When Ba$_{3}$Si$_{6}$N$_{2}$O$_{12}$ (space group P$\bar{3}$) (uniaxial strain ∥ [1$\bar{1}$00]: +2%) is calculated with DFT-PBEsol, the electron effective mass is 0.47 electron masses.
We ran r2SCAN+rVV10 on Na$_{2}$CoSnO$_{4}$ (space group C2/m) (under biaxial strain of +2% in the (001) plane, other dimensions fixed) (remark: doubtful: the result may have an error that comes from the set-up or the analysis) and found that its electron effective mass is 0.39 electron masses.
We ran DFT-r2SCAN on HfZrTiSiO$_{8}$ (space group P2) (+1% (100) biaxial strain) (remark: doubtful) and found that its electron effective mass is 1.21 electron masses.
When MgSn$_{2}$ZnO$_{4}$ (space group P4/nmm) (pressure: 4 GPa) is calculated with r2SCAN+SOC, the electron effective mass is 0.54 electron masses.
When Ge3Pb5O8 (space group Imm2) is calculated with vdW-DF-C09, the electron effective mass is 0.30 electron masses.
When ZrWO$_{5}$ (space group I4mm) (at the lattice parameters of TiWO$_{5}$) is calculated with DFT-PBE, the electron effective mass is 0.42 electron masses.
We ran DFT-r2SCAN on TaIrO$_{4}$ (space group P2$_{1}$/c) (pressure: 20 GPa) and found that its electron effective mass is 0.84 electron masses.
When trigonal InGaAl4N6 (space group P3m1, #156) (-0.75% biaxial strain in the (0001) plane) is calculated with DFT-PBE, the electron effective mass is 0.32 electron masses.
When Tl$_{2}$FBr (space group P4/mmm) is calculated with DFT-PBEsol, the electron effective mass is 0.40 electron masses.
When HfTiZr$_{2}$S$_{8}$ (space group C222) (+3% (100) biaxial strain) is calculated with DFT-PBE (remark: doubtful: the gap is so narrow that the bands may be inverted), the electron effective mass is 0.23 electron masses.
We ran mBJ on Mg$_{2}$ZnO$_{3}$ (space group P$\bar{6}$m2) and found that its electron effective mass is 0.44 electron masses.
We ran PBE+D3(BJ) on WSSe (space group P-3m1) (+2% biaxial strain in the (0001) plane, other dimensions held) (remark: doubtful: the gap is so narrow that the bands may be inverted) and found that its electron effective mass is 0.49 electron masses.
We ran PBE+D3(BJ) on WMoS$_{3}$Se (space group P3m1) (uniaxial strain ∥ [1$\bar{1}$00]: +1.5%) (remark: doubtful) and found that its electron effective mass is 0.70 electron masses.
We ran SCAN on YAlO3 (space group R32) (-3% uniaxial strain along [0001], other dimensions held) and found that its electron effective mass is 0.56 electron masses.
When Zr$_{2}$N$_{2}$O (space group I4/mmm) is calculated with DFT-PBE (remark: doubtful), the electron effective mass is 0.34 electron masses.
When BiNbO$_{4}$ (space group Cmmm) is calculated with DFT-PBE, the electron effective mass is 0.57 electron masses.
When NaLiH$_{2}$S$_{2}$ (space group Pccm) is calculated with DFT-PBE, the electron effective mass is 0.44 electron masses.
When BaPSe$_{3}$ (space group P2$_{1}$/c) (uniaxial strain ∥ [001]: +0.8%) is calculated with DFT-PBE (remark: doubtful), the electron effective mass is 1.11 electron masses.
We ran DFT-PBE on HfSn$_{3}$O$_{8}$ (space group C2/m) (+0.8% (001) biaxial strain) and found that its electron effective mass is 0.27 electron masses.
When GaGeInO4 (space group R3m) is calculated with DFT-PBEsol, the electron effective mass is 0.26 electron masses.
When cubic CsSnBr$_{3}$ (space group Pm$\bar{3}$m) is calculated with DFT-PBEsol (remark: doubtful: the gap is so narrow that the bands may be inverted), the electron effective mass is 0.07 electron masses.
We ran DFT-PBE on Tl2AuInCl6 (space group P-3m1) and found that its electron effective mass is 0.64 electron masses.
We ran DFT-r2SCAN on a two-dimensional crystal of InGaSSe (strained +1% along both in-plane axes) and found that its electron effective mass is 0.22 electron masses.
We ran rev-vdW-DF2 on α-BeCl2 (space group Ibam) (+3% uniaxial strain along [001]) and found that its electron effective mass is 0.43 electron masses.